{"formula": "single silicon adatom on a bare GaAs(110) surface", "xc": "r2SCAN+rVV10", "remark": "the adatom is metastable, as it's lower once it enters or rearranges the surface", "closest As separation at the energetically most favourable adsorption site [Å]": 2.47, "adsorption height at the most stable site, measured from the clean surface's topmost atom [Å]": 0.78, "Bader charge at the preferred adsorption site [e]": 0.17, "unsigned Hirshfeld spin moment of the adatom in its ground-state adsorption site [μB]": 0.00}